Computed values

| compound | symmetry | case | method | remark | result |
|---|---|---|---|---|---|
| copper metasilicate | P4/mbm, no. 127 | (210) face | r2SCAN+U+rVV10 | - | surface energy 0.24 J/m² |
| PtRu | R3̄m, no. 166 | - | r²SCAN | - | magnetic moment 0.00 μB/atom |
| Tl4Ta3WO12 | R-3m | neutral O vacancy, O-rich | r2SCAN+rVV10 | - | defect formation energy 6.01 eV |
| RbHf2Zr2N5 | R-3m | (0001) surface | r2SCAN+rVV10 | - | work function φ 2.51 eV |
| Co₃NiSn₆Te₆ | R3̄, no. 148 | (213̄1) face | r²SCAN | - | work function φ 4.53 eV |
| Ag₁₀Te | I4/mmm, no. 139 | - | r2SCAN+rVV10 | - | E_form 0.02 eV atom⁻¹ |
| Mg₂₄O₃₂PdV₃Zn₄ | I4/mmm, no. 139 | - | r2SCAN+U | - | calculated density 4.38 g/cc; energy relative to competing phases 112 meV/atom; electronic density of states at the Fermi level N(EF) 0.17 per eV per atom |
| B₂₄Mg₄NaTa₉Zn₂ | P6/mmm, no. 191 | - | r²SCAN | - | weighted surface energy of the Wulff shape 0.70 J/m²; area fraction of the dominant facet family in the Wulff shape 72 %; equilibrium morphology flatness 5.42; elongation of the Wulff shape 1; sphericity Ψ of the equilibrium particle shape 0.60; energy of formation of a 5 nm nanocrystal -0.351 eV atom⁻¹ |
| Ba₄H₆Lu₃NaO₆ | P2₁/c, no. 14 | site: Lu1 | PBEsol, at the ground state's structure | - | estimated energy separation from the Ce³⁺ 5d state to the conduction band minimum 1.19 eV |
| Be₈Ge₁₆N₃₁PZn₈ | P1, no. 1 | - | B3LYP | - | average volume per atom 10.7 A^3/atom |
| Cr₅Mn₂O₁₂Sb | P1̄, no. 2 | (101̄) face | r2SCAN+U | - | surface energy 1.36 J/m² |
| Al₂Rh₃Ti | C2/m, no. 12 | - | r²SCAN | - | incompressibility 214 GPa |
| Al₃Pd₂Sm | P6/mmm, no. 191 | (112̄0) face | r²SCAN | - | work function φ 4.00 eV |
| IrLiMgO₁₆Pt₂Ru₃ | Imm2, no. 44 | - | r²SCAN | - | average volume per atom 10.5 A^3/atom |
| Be₂CaMg₄N₆Sr₂ | Cm, no. 8 | (001) face | r²SCAN | perhaps lowered by a distortion | surface energy 1.32 J/m² |
| BiNb₂O₆ | Pnma, no. 62 | - | r²SCAN | - | calculated density 6.95 g/cc; energy relative to competing phases 92 meV/atom; cohesive energy (E_coh) 6.01 eV atom⁻¹; electronic density of states at the Fermi level N(EF) 0.15 per eV per atom |
| C₂SnTa₂Zr | P3̄m1, no. 164 | - | r²SCAN | - | weighted surface energy of the Wulff shape 0.97 J/m²; area fraction of the dominant facet family in the Wulff shape 60 %; equilibrium morphology flatness 3.13; elongation of the Wulff shape 1; sphericity Ψ of the equilibrium particle shape 0.70; energy of formation of a 5 nm nanocrystal -0.491 eV atom⁻¹ |
| BiCa₂O₆Sb | R3, no. 146 | - | HSE06 | - | calculated bandgap energy 3.99 eV |
| Na3PtAg2Sn3 | Cmc21 | (001) surface | r²SCAN | - | surface energy 0.47 J/m² |
| bismuth oxyselenide | I4/mmm, no. 139 | - | DD-r2SCANH with spin-orbit coupling | - | DD-r2SCANH minimum direct gap minus fundamental gap 0.82 eV |
| MoSe₆W₂ | P6₃/mcm, no. 193 | - | r2SCAN+rVV10 | - | average volume per atom 21.0 A^3/atom |
| CaGd₂O₃ | I4/mmm, no. 139 | (211) face | r²SCAN | - | work function φ 2.86 eV |
| Mg₂O₃Zn | I4/mmm, no. 139 | (110) face | r²SCAN | - | surface energy 0.99 J/m² |
| AlGa₂Zr | I4/mmm, no. 139 | - | r²SCAN | - | E_form -0.47 eV atom⁻¹ |
| Ge₂SeTe | Pmc2₁, no. 26 | - | optB86b-vdW | - | E_form -0.14 eV atom⁻¹ |
| Nb₇O₄₀ReRhTa₇ | P1, no. 1 | - | r2SCANh | - | average volume per atom 17.5 A^3/atom |
| Cs₂LiO₄P | Cmc2₁, no. 36 | - | r²SCAN | - | calculated density 4.31 g/cc; energy relative to competing phases -20 meV/atom; cohesive energy (E_coh) 4.66 eV atom⁻¹ |
| Mn₅N₂Os | Cmmm, no. 65 | - | r²SCAN | the magnetic order is undecided | largest atom-resolved magnetic moment 3.31 Bohr magnetons; Js 0.46 T; magnitude of the spin polarisation of the Fermi-level density of states 21 %; E(lowest non-FM order) − E(FM) -243 meV per magnetic atom |
| YBi2O4Cl | P4/mmm | - | r2SCAN+rVV10 | - | calculated smallest direct band-gap energy Eg,dir 2.07 eV |
| BaMgO₂ | R3̄m, no. 166 | - | r²SCAN | - | magnetic moment 0.00 μB/atom |
| I₇KRb₂Zr₂ | C2/c, no. 15 | - | r2SCAN+rVV10 | - | magnetic moment 0.00 μB/atom |
| PbS₂Sr | P4/mmm, no. 123 | - | r2SCAN+rVV10 | - | average volume per atom 26.7 A^3/atom |